Formula	Symmetry	Case	Theory	Remark	Result
In-Zn-O in the amorphous phase (In:Zn at. ratio 1:2)	-	O atom (bonded to 1 In and 3 Zn at 1.95 to 2.27 Å) (the lower in coupling of 2 such), defect-free quenched configuration #2	r²SCAN with semicore states	such values missed their lab check; a learned potential made the glass	C_Q(¹⁷O) -2.35 MHz
beta-Ga2O3	C2/m	Nb on Ga's site, in its lowest form at each charge	HSE06	the supercell may bias an open shell's anisotropy; not checked against measurements	lowest eigenvalue of the elastic dipole tensor in charge state +1, with the Fermi level at the VBM (positive for lattice expansion) 5.3 eV; median eigenvalue of Pij for q = +1 and EF = Ev (positive = lattice expansion) 6.6 eV; largest elastic dipole eigenvalue at charge +1, Fermi energy at the valence-band maximum (positive if the lattice expands) 9.8 eV
amorphous-phase HfF₄	-	ligand transfer F* + SiCl2(CH3)2 → Cl* + SiFCl(CH3)2, which hands Cl to a top Hf atom (originally bonded to 6 F), 1.39 nm^2 surface supercell	rev-vdW-DF2//r²SCAN+rVV10	r2SCAN+rVV10 missed its lab check on barriers; one site of one small amorphous model	intrinsic activation energy (relative to the adsorbed reactant) 0.65 eV; ETS − E_separated reactants 0.00 eV; ETS − E_products(ads) 0.74 eV; maximum energy climb along the path through desorption, from any state to a later one 0.65 eV
diamond (C)	-	Cl_C center, q = -1, S = 2/2, without phonon–carrier scattering, n_def = 1×10²⁰ cm⁻³	PBEsol (partly with r²SCAN force constants) + T-matrix and Boltzmann transport	the same calculation in r2SCAN missed its lab check on dopants that give free carriers; leaves out scattering by the defect's spin or reorientation; from a small supercell, whose images affect the defect strongly; the force constants are rough	lattice thermal conductivity at 300 K with a boundary scattering length of 20 nm 59.3 W/m·K; lattice thermal conductivity at 300 K with a boundary scattering length of 100 nm 142 W/m·K; lattice thermal conductivity at 300 K with a boundary scattering length of 1000 nm 250 W/m·K
CH₂NC(CH₃)NC(ads) → CHNC(CH₃)NC(ads) + H(ads) on the Ru(0001) surface	-	-	optB88-vdW//rev-vdW-DF2	not checked against measurements	ΔE_rxn (species adsorbed separately) -0.26 eV
gaseous Ru(CO)3⁻	-	doublet, anion of: tricarbonylruthenium	ωB97X-D3(BJ)	-	ZPE correction 0.633 eV; harmonic wavenumber of the lowest-frequency vibration 54 cm⁻¹; max. harmonic vib. freq. 2015 cm⁻¹
amorphous InGaZnO₄ quenched at 270 K/ps	-	O atom (neighbours In at 2.05 Å (which has 5 O), In at 2.05 Å (5 O), In at 2.10 Å (6 O)), pristine, quenched model 1, 1 eV broadening, energies calibrated against the measured ZnO peak	LAK with a full core hole on r²SCAN geometries	such values missed their lab check; a learned potential made the glass	O K-edge absorption onset at a cross section of 0.25 Mb 531.20 eV; E_centroid (O K-edge XAS, 528–548 eV) 538.54 eV; O K-edge NEXAFS peak position (1st of 3) 533.6 eV; absorption peak position E_peak at the O K edge (peak 2 of 3) 535.8 eV; O K-edge XANES peak position (peak 3 of 3) 539.8 eV
AlN(0001) with 75% of the surface Al atoms bearing NH₂ and 25% bearing NH₃	-	reaction N-H* + Hf(MeCp)2Me2 → N-Hf(MeCp)2Me* + CH4 (with that N pulled off the surface in the product's settled form, so that the unit has no bond to the surface; Hf(MeCp)2Me2 = dimethylbis(methylcyclopentadienyl)hafnium), simulation cell cross-section 1.00 nm²	r²SCAN+rVV10	this method missed its lab check on barriers; the polar slab has an unscreened field; the saddle covers only part of the step	Ea from the adsorbed state 2.15 eV; energy of the transition state with respect to the separated reactants 1.41 eV
Ta₂N	P-31m	Ag diffusing by the vacancy mechanism, occupying the Ta lattice site, associated with a missing Ta atom	r2SCAN	not checked against measurements; activation energies built on it missed their lab check	Em in the (001) plane 4.05 eV; upper bound on the migration barrier for three-dimensional diffusion 4.20 eV; maximum saddle-point energy of the dopant-moving jumps, with the lowest dopant–vacancy pair as zero 0.87 eV
isolated Ni⁰–Cd⁰ atom pair	-	Ni → Cd (at rest), vs. E_lab, classical scattering on the repulsive part of V(r), lowest state found	scalar-relativistic r²SCAN	not checked against measurements	nuclear contribution to the stopping cross section at 152 eV 294 eV Å²; nuclear contribution to the stopping cross section at 457 eV 551 eV Å²; nuclear contribution to the stopping cross section at 1522 eV 992 eV Å²; nuclear contribution to the stopping cross section at 4566 eV 1610 eV Å²
HfCl₄ adsorbed on Ge(111)-(1×1)-Cl with monolayer Cl termination of the top Ge atoms	-	not dissociated, surface concentration 0.80E14 cm-2	ωB97M-V//r²SCAN+rVV10	not checked against measurements	E_slab+ads − E_slab − E_ads,free -0.37 eV
gas-phase dissociation HfEtCl2⁺ (rearranged) → HfEtCl + Cl⁺	-	-	ωB97M-V//ωB97X-D3(BJ)	not checked against measurements; the spin-orbit correction may lower a closed shell slightly too much	reaction energy for dissociation at 0 K 11.43 eV